DFT results

Crystal; Space group; Method; Remark; Result
Sm₂O₃; C2/m; G0W0 with the Bethe-Salpeter equation (from r2SCAN); 4f levels left out; "energy of the lowest direct exciton by G0W0 and the Bethe-Salpeter equation 5.39 eV; calculated binding energy of the exciton that the optical gap counts 0.64 eV"
Ca2Sn3O8; C2/m; G0W0 with the Bethe-Salpeter equation (from r2SCAN); -; "energy of the lowest direct exciton by G0W0 and the Bethe-Salpeter equation 4.85 eV; calculated binding energy of the exciton that the optical gap counts 0.50 eV"
rocksalt MgSe; Fm3̄m; G0W0 with the Wannier-Mott model (from r2SCAN); with the binding by the Wannier-Mott model; energy of the lowest direct exciton by G0W0 and the Bethe-Salpeter equation 4.25 eV
NaBi₅Ta₄O₁₈; Cm; G0W0 with the Bethe-Salpeter equation (from r2SCAN); -; "energy of the lowest direct exciton by G0W0 and the Bethe-Salpeter equation 4.43 eV; calculated binding energy of the exciton that the optical gap counts 0.31 eV"
Y₂O₂(O₂); C2/m; G0W0 with the Bethe-Salpeter equation (from r2SCAN); -; "energy of the lowest direct exciton by G0W0 and the Bethe-Salpeter equation 4.84 eV; calculated binding energy of the exciton that the optical gap counts 1.82 eV"
Ba₂SrWO₆; C2/m; G0W0 with the Bethe-Salpeter equation (from r2SCAN); -; "energy of the lowest direct exciton by G0W0 and the Bethe-Salpeter equation 3.94 eV; calculated binding energy of the exciton that the optical gap counts 1.00 eV"
beta-Ga₂O₃; C2/m; G0W0 with the Bethe-Salpeter equation (from r2SCAN); -; "energy of the lowest direct exciton by G0W0 and the Bethe-Salpeter equation 4.70 eV; calculated binding energy of the exciton that the optical gap counts 0.24 eV"
GaNbO₄; C2/m; G0W0 with the Bethe-Salpeter equation (from r2SCAN); -; "energy of the lowest direct exciton by G0W0 and the Bethe-Salpeter equation 4.81 eV; calculated binding energy of the exciton that the optical gap counts 1.13 eV"